When Pd at the Mg position (PdMg) in MgO (charge +2, atom: Mg with 6 O at 2.06 to 2.14 Å, 3.0 Å from the defect) is calculated with r²SCAN, the ground-state partial charge on magnesium from Bader analysis is 1.67 e and the Mg Bader charge variation ΔQ with respect to the perfect lattice is 0.00 e.